## O-site N in amorphous In-Zn mixed oxide ([In]:[Zn] = 1:1), at an O site originally bonded to Zn at 1.97 Å, In at 2.17 Å, In at 2.17 Å, In at 2.22 Å, Fermi level at the conduction band minimum, against ½N2 and ½O2
HSE06 (relaxed in HSE06) results
remark: a learned potential made the glass; not checked against measurements, and a related check on crystals missed; one site in one model
formation energy (charge +1): 5.46 eV

## TiN(111) with a complete O monolayer at the would-be N positions and 1/3 ML of H bound to O, intact adsorbed OH, coverage 1.08 per nm²
r2SCAN on r2SCAN+rVV10 geometries results
remark: an idealized termination; at best metastable, as a reacted form is lower; a bond of the surface opens
work function with the adsorbate: 3.20 eV

## low-density amorphous InGaZnO<sub>4</sub> (4.75 g/cm³), O atom (bonded to 1 In and 2 Ga; 2.84 Å from the defect) at interstitial H (charge -1; as H on metal; nearest metals Zn at 1.7 Å, In at 1.8 Å, Zn at 2.9 Å, In at 3.2 Å and Ga at 3.3 Å)
r²SCAN results
remark: such values missed their lab check; a learned potential made the glass; usually not the lowest form at this charge
quadrupole coupling C_Q of ¹⁷O: 5.50 MHz
field-gradient asymmetry η: 0.25

## OH/H-terminated Si(100)-(2×1) (one of each per dimer, all OH on the same side of the dimer row), C atom (in C6H16HfN2; bonded to 3 H and C; one of 2 alike) of the adsorbed product of the step O-H* + O-Hf(NEtMe)3* → (O)2Hf(NEtMe)2* + HNEtMe (earlier: Hf(NEtMe)4 binds at O-H and loses NEtMe as HNEtMe), coverage 0.85 per nm²
r2SCAN on r2SCAN+rVV10 geometries results
remark: the product may have lower forms
Bader charge of C (ground state): -0.01 e
Bader charge of C (with the core hole, counting its charge): -1.10 e
adsorbate's gain of Bader electrons with the core hole (which overstates the charge transfer): 0.10

## interstitial proton bonded to oxygen at a (11-20)-oriented 180° domain wall of wurtzite ZnO, the armchair inversion boundary, charge +1, one defect per 116 Å² of wall, wall moving held flat
HSE06 on r2SCAN+rVV10 geometries results
remark: not checked against measurements; the defect partly reverses its neighbours; uncorrected for its images' field, which can attract the wall
barrier for the wall to step through the defect (easier direction): 0.857 eV
barrier for the wall to step through the defect (harder direction): 0.858 eV
highest overall climb for the wall to pass the defect (easier direction): 1.271 eV
highest overall climb for the wall to pass the defect (harder direction): 1.271 eV

## reaction Ru(tmm)(CO)3* → Ru(CH2C(CH)CH2)(CO)3* + H* on Ru(0001), tmm: trimethylenemethane
harmonic transition-state theory on optB88-vdW//rev-vdW-DF2 results
remark: the same calculation in rev-vdW-DF2 missed its lab check on barriers
log10 of the forward rate constant in s⁻¹ (200 °C): 8.8
log10 of the forward rate constant in s⁻¹ (300 °C): 9.5
log10 of the forward rate constant in s⁻¹ (400 °C): 10.0
log10 of the reaction probability per collision from the gas (300 °C): 0.0

## bixbyite In<sub>2</sub>O<sub>3</sub> in Ia-3, interstitial sodium atom (Na<sub>i</sub>)
DD-RSH-CAM + a hydrogenic model with r2SCAN's band mass results
remark: a lower state may be missing; the host's gap may be too wide; this method missed its lab check
transition level above valence band (+1/0): 3.65 eV
transition level below conduction band (+1/0): 0.03 eV

## the reaction Co(iPr-amd)2(g) + Al(C2H5)3(g) → CoAl(s) + 2 CH3CN(g) + 8 C2H4(g) + 2 HCN(g) + 9/2 H2(g), iPr-amd: N,N'-diisopropylacetamidinate
RPBE//rev-vdW-DF2 results
remark: this method missed its lab check, putting depositions too far uphill
electronic reaction energy: 8.27 eV
reaction free energy with each gas at 1 bar (200 °C): -3.82 eV
reaction free energy with each gas at 1 bar (300 °C): -5.95 eV
reaction free energy with each gas at 1 bar (400 °C): -8.08 eV

## RhSi in P213, antisite disorder, long-range order parameter 0.75, where 1 is ordered and 0 random
GGA-PBEsol results
remark: the lattice partly rebuilt itself on relaxing; not fully relaxed
root-mean-square displacement of the atoms from their lattice sites: 0.60 Å
largest principal strain against the perfect crystal at equal volume (in any cell, uncertain by up to 2 points): 2.5 %

## Al<sub>2</sub>O<sub>3</sub> in R-3c, corundum-type structure, in tension along [2-1-10], other stresses relaxed
r²SCAN results
remark: past the first instability in r2SCAN
transverse strain (along [01-10], at 15% tensile strain): -2.9 %
transverse strain (along [01-10], at 17.5% tensile strain): -3.1 %
transverse strain (along [01-10], at 20% tensile strain): -3.4 %

## one Pt atom on free-standing monolayer 1H-MoTe2 with two Te vacancies, one in each face and as close as they can be, where it lands, in a periodic sheet of 61 atoms
HSE06+rVV10 on r2SCAN+rVV10 geometries results
highest filled level relative to the vacuum (on the atom's side): -5.26 eV
lowest empty level relative to the vacuum (on the atom's side): -3.81 eV

## unimolecular gas-phase decomposition of Cu(CO) to Cu + CO
r2SCAN-D4//ωB97X-D3(BJ) results
remark: not checked against measurements
bond dissociation energy at 0 K: 0.94 eV

## indium zinc oxide (amorphous, 1 In per 3 Zn), Zn atom (neighbours O at 1.89, 1.92, 2.05 and 2.32 Å; nearest metal Zn at 2.83 Å; 2.7 Å from the defect) at an O vacancy (charge +2; the missing O was bonded to 1 In and 3 Zn; nearest metals Zn at 1.9 Å, In at 2.6 Å, Zn at 2.7 Å, Zn at 2.7 Å and Zn at 3.1 Å)
r²SCAN results
remark: not checked against measurements; a learned potential made the glass; without the cell's charged background, about 0.2 eV higher per unit of positive charge; with the core hole its sign may differ
initial-state Zn 1s binding-energy shift (relative to its element's mean in the defect-free film): 0.01 eV
initial-state Zn 1s binding-energy shift (relative to the same atom without the defect): 0.79 eV

## pseudomorphic Ru/Cu(100)
RPBE results
remark: the same calculation in r2SCAN+rVV10 missed its lab check on wetting
energy per atom to add monolayer 1 from the unstrained bulk metal (negative if it wets): 1.01 eV
energy per atom to add monolayer 2 from the unstrained bulk metal: 0.24 eV
energy per atom to add monolayer 3 from the unstrained bulk metal: 0.26 eV
change in surface energy from the first monolayer, against the bulk metal: 2.40 J/m²
binding energy per atom of the first monolayer against free atoms (positive if bound): 4.96 eV
energy per atom to bury the first monolayer under the substrate's top layer: -0.28 eV

## clean W(110), reaction Ru(tmm)(CO)3 → C7H5O3Ru* + H* (by C-H scission; Ru(tmm)(CO)3 = tricarbonyl(trimethylenemethane)ruthenium) at a full inhibitor layer of (dimethylamino)trimethylsilane (bound by SiMe3(NMe2) → SiC5H14N* + ½ H2; 2.0 per nm²), 1.48 nm² cell
r2SCAN+rVV10 results
remark: not checked against measurements
transition-state energy (relative to the separated reactants): 0.50 eV
activation barrier (from the adsorbed state): 0.90 eV
shift of the transition-state energy by the inhibitor (inhibited less uninhibited surface, each at its best site): 6.28 eV
reaction energy (from the separated reactants to the adsorbed products): -0.34 eV

## H interstitial in amorphous In-Ga-O (In:Ga = 1:1), mean over sites, Fermi level at the conduction band minimum, against ½H2
DD-PBE0 results
remark: a learned potential made the glass; not checked against measurements; some of its traps are shallow in r2SCAN, and may ionise in a larger cell
formation energy (charge -1): 0.36 eV

## wurtzite-type AlN containing O at 6.25% of anion sites and charge-balancing cation vacancies at 2.08% of cation sites, (0001) film at +2% biaxial strain, Al47N45O3 cell
r2SCAN+rVV10 results
mean Bader charge of Al: 2.50 e
mean Bader charge of N: -2.50 e
mean Bader charge of O: -1.76 e

## bond-breaking step MoCl<sub>4</sub>* → MoCl<sub>3</sub>* + Cl* on chlorine-precovered molybdenum (110), 8.0 Cl nm⁻², 1.12 nm² cell
harmonic transition-state theory on r2SCAN+rVV10//rev-vdW-DF2 results
remark: the same calculation in rev-vdW-DF2 missed its lab check on clean surfaces' barriers; the barrier may be far too high, as the path may not begin at the reactant's lowest pose; any barrier to entering the layer is left out; may be too fast, as any rise to the separated fragments isn't counted
log10 of the reaction probability per collision from the gas (300 °C, if the layer doesn't block it): -5.8

## gas-phase reaction Ni(dmap)2 → Ni(dmap)(CH3) + CH3N(CH3)CH2CHO, dmap: 1-dimethylamino-2-propoxide
ωB97M(2)//PBE0-D3(BJ) results
remark: not checked against measurements; far from the other functionals; a ground state's spin is unsure
reaction enthalpy at 298 K: 296.1 kJ/mol

## C in Fd-3m, nitrogen–hydrogen complex (N<sub>C</sub>–H<sub>i</sub>), charge 0, atom: C with 1 N at 1.45 Å and 3 C at 1.51 to 1.56 Å, 1.5 Å from the defect
r2SCAN ΔSCF results
remark: such values missed their lab check
core-level C 1s binding-energy shift (relative to the perfect crystal): 0.96 eV
initial-state part of the C 1s shift (relative to the perfect crystal): 0.91 eV
final-state (screening) part of the C 1s shift (relative to the perfect crystal): 0.05 eV

## 2H-MoS2 in P63/mmc, interstitial Fe
r2SCAN+rVV10 results
Bader charge of the Fe atom (defect charge +2): 1.18 e
Bader charge of the Fe atom (defect charge +1): 0.84 e
Bader charge of the Fe atom (defect charge 0): 0.72 e
Bader charge of the Fe atom (defect charge -1): 0.61 e
Bader charge of the Fe atom (defect charge -2): 0.52 e

## reaction Rh(acac)(CO)2* → Rh(acac)(CO)* + CO* on Rh(111) precovered with 10.2 O per nm², 1.57 nm² cell, acac: acetylacetonate
harmonic transition-state theory on r2SCAN+rVV10//rev-vdW-DF2 results
remark: the same calculation in rev-vdW-DF2 missed its lab check on clean surfaces' barriers; DFT didn't follow the whole path; the slab's lower magnetic state isn't used; may be too fast, as any rise to the separated fragments isn't counted
log10 of the forward rate constant in s⁻¹ (200 °C): 10.7
log10 of the forward rate constant in s⁻¹ (300 °C): 11.0
log10 of the forward rate constant in s⁻¹ (400 °C): 11.3

## CHCCHC adsorbed on Ni/Si-terminated NiSi(010) (axes b < a < c)
rev-vdW-DF2 results
remark: the surface itself rearranges
shortest bond from adsorbate C to surface Si: 1.85 Å
shortest bond from adsorbate C to surface Ni: 2.01 Å
longest C-C bond length within the adsorbate: 1.49 Å
C-H bond length within the adsorbate: 1.10 Å

## gaseous CoEt(CO)3, name: tricarbonyl(ethyl)cobalt
ωB97M-V//ωB97X-D3(BJ) results
remark: not checked against measurements
anion vertical detachment energy (the anion is rearranged): 2.30 eV